DFT results

SiO2-covered 4H-SiC(1-100), Si atom (bonded to 3 O at 1.65 to 1.72 Å; 1.5 Å from the defect's centre; 5.5 Å into the amorphous SiO2 from the interface) at an O vacancy (charge 0; 4.6 Å into the amorphous SiO2 from the interface) in a stack by HSE06 ΔSCF (remark: atoms' shifts narrowly missed their lab check; one small model of the interface; the frozen core made Si's shifts 12% too large in test molecules; includes this model's interface dipole) → Si 2p XPS chemical shift from the mean binding energy in the defect-free 4H-SiC interior 2.28 eV
SiO2/Si(111) (model 2), Si atom (bonded to 3 Si at 2.37 to 2.38 Å; 0.0 Å from the defect's centre; 1.2 Å into the Si from the interface) at a Si dangling bond (backed by three Si, a centre of the Pb family) (charge -1; 1.2 Å into the Si from the interface) in a stack by PBEsol ΔSCF on HSE06 geometries (remark: atoms' shifts narrowly missed their lab check; one small model of the interface; the frozen core made Si's shifts 12% too large in test molecules) → Si 2p core-level shift relative to the same atom in the defect-free structure -1.30 eV, ΔEB^initial(Si 2p) vs. the same atom without the defect -1.05 eV, final-state (screening) contribution to the Si 2p binding energy shift relative to the same atom in the defect-free structure -0.25 eV